DFT results

* elementary step Al(CH3CH(CH2)CH3)Br2* → Br* + Al(CH3CH(CH2)CH3)Br* on the Al termination of Al3Ti(110): r2SCAN+rVV10//rev-vdW-DF2 (remark: the same calculation in rev-vdW-DF2 missed its lab check; the top lies below the separated reactants or products) activation energy (Ea) relative to the adsorbed reactant state 0.11 eV, TS energy vs. gas-phase reactant -1.96 eV
* elementary step AlF3* + * → AlF2* + F* on Mo(321): rev-vdW-DF2 (remark: this method missed its lab check) activation energy (Ea) relative to the adsorbed reactant state 0.33 eV, TS energy vs. gas-phase reactant -2.32 eV
* reaction TaCp(CO)* → Ta(Cp)* + CO* on Al-terminated Al3Ta(110): r2SCAN+rVV10//rev-vdW-DF2 (remark: the same calculation in rev-vdW-DF2 missed its lab check; a much lower path may exist; an earlier saddle may be higher) activation energy (Ea) relative to the adsorbed reactant state 1.86 eV
* dissociation of adsorbed TiNF into adsorbed TiN and F on N/Ti-terminated TiN(100): RPBE//rev-vdW-DF2 activation energy (Ea) relative to the adsorbed reactant state 1.72 eV
* CCHCHCCHC* dissociation into CHCCHCHC* and C* on Ir(111): r2SCAN+rVV10//rev-vdW-DF2 (remark: the same calculation in rev-vdW-DF2 missed its lab check) activation energy (Ea) relative to the adsorbed reactant state 1.31 eV
* CH3NCCH2* → CH3N* + CH2C* on Ru/Si-terminated RuSi(110) with the CsCl structure: optB88-vdW//rev-vdW-DF2 (remark: the same calculation in rev-vdW-DF2 missed its lab check) activation energy (Ea) relative to the adsorbed reactant state 0.93 eV, TS energy vs. gas-phase reactant -0.87 eV
* reaction CN* → C* + N* on Si-terminated IrSi(011) (axes b < a < c): rev-vdW-DF2 (remark: this method missed its lab check; the barrier may be too low, as DFT didn't follow the whole path) activation energy (Ea) relative to the adsorbed reactant state 3.03 eV
* CH2* dissociation to CH* + H* on the CoSi(100) surface exposing both Co and Si: RPBE//rev-vdW-DF2 activation energy (Ea) relative to the adsorbed reactant state 0.79 eV
* PtF6(ads) → PtF5(ads) + F(ads) on Si-terminated PtSi(011) (axes b < a < c): r2SCAN+rVV10//rev-vdW-DF2 (remark: the same calculation in rev-vdW-DF2 missed its lab check; it probably has a faster way to split; further bonds break past the saddle) activation energy (Ea) relative to the adsorbed reactant state 0.06 eV, TS energy vs. gas-phase reactant -7.18 eV
* dissociation of adsorbed SiH3F into SiH2F* and H* on Si-terminated NiSi2(111): optB88-vdW//rev-vdW-DF2 (remark: the same calculation in rev-vdW-DF2 missed its lab check) activation energy (Ea) relative to the adsorbed reactant state 0.81 eV, TS energy vs. gas-phase reactant 0.51 eV
* SiCl2N(C(CH3)(NCH(CH3)2))(CH(CH3)2)* dissociation to SiCl2* + iPr-MeAMD* over the nickel-terminated (100) facet of δ-Ni2Si (lattice constants b < a < c), iPr-amd: N,N'-diisopropylacetamidinate: r2SCAN+rVV10//rev-vdW-DF2 (remark: the same calculation in rev-vdW-DF2 missed its lab check) activation energy (Ea) relative to the adsorbed reactant state 0.49 eV
* reaction Al(CH3CH(CH2)CH3)3* → Al(CH3CH(CH2)CH3)2* + CH3CH(CH2)CH3* on Al/Ni-terminated NiAl(110) precovered with 3.0 (Cp) per nm², 1.64 nm² cell: rev-vdW-DF2 (remark: this method missed its lab check on clean surfaces' barriers; it may split as it lands; the barrier may be too high, as the path starts above the reactants' lowest state; the saddle has no imaginary mode on a rigid slab) activation energy (Ea) relative to the adsorbed reactant state 1.81 eV